Calculations on the (001) surface of BaNi2As2 [C2/m] (3.9 Å film) with DFT (PBEsol) yield a workfunction of 4.4 eV.

With PBE+D3(BJ), we obtain for the (100) surface of Au₃Na₂ [Immm, No. 71] (7.1 Å slab) a workfunction of 4.1 eV.

Calculations on the (110) surface of L10 FeNi [P4/mmm, No. 123] (8.7 Å slab) with DFT (PBEsol) yield a workfunction of 4.7 eV.

With r2SCAN meta-GGA, we obtain for the (001) surface of C49-titanium disilicide (3.6 Å slab) a workfunction of 4.3 eV. Measurements on TiSi2 (Fddd) find a work function of 3.95 eV.

With DFT (PBEsol), we obtain for the (0001) surface of C40 tantalum digermanide (4.5 Å slab) a workfunction of 4.3 eV.

Calculations on the (100) surface of Al₂CoNi [P2₁, No. 4] (9.1 Å slab) with r2SCAN meta-GGA yield a workfunction of 4.6 eV.

With PW91, we obtain for the (010) surface of ordered Ta₀.₅Nb₀.₅P₂ [Cm, No. 8] (8.1 Å slab) a workfunction of 4.2 eV.

Calculations on the (100) surface of Ge₂MoSi₂W [C2/m, No. 12] (16.2 Å slab) with DFT (PBE) yield a workfunction of 4.5 eV.

With DFT (PBEsol), we obtain for the (001) surface of rock-salt indium nitride [Fm3̄m, No. 225] (20.9 Å slab) a workfunction of 4.3 eV.

Calculations on a (100)-oriented film of Ag₃Pd (about 10 Å thick, with cadmium in place of the outermost palladium) with r2SCAN meta-GGA yield a workfunction of 4.1 eV.

Calculations on the (100) surface of Ti2PtPdSi2 [Pmn21] (7.6 Å film) with r2SCAN meta-GGA yield a workfunction of 4.6 eV.

Calculations on the (100) surface of WTiO4 [I-4m2] (3.9 Å film) with DFT (PBE) yield a workfunction of 4.1 eV.